Computed values

| crystal | system | theory | remark | stable charge state at the VBM of GaN [e] | equilibrium charge state with EF at the conduction band edge of GaN [e] |
|---|---|---|---|---|---|
| Si on N's site near the interface of Si3N4 on the polar faces of GaN | 3.9 Å into the GaN from interface 1, the Ga face, (0001), of GaN against Si3N4 | HSE | one site in one model; shallow levels aren't counted; includes a wider rearrangement of the stack | 3 | -1 |
| near-interfacial oxygen vacancy in the SiO2/GaN(1-100) system | layer: amorphous SiO2, distance from interface 1: 0.7 Å, bonded atoms: 1 Ga + 1 Si | r²SCAN | one site in one model; shallow levels aren't counted | 1 | 0.00 |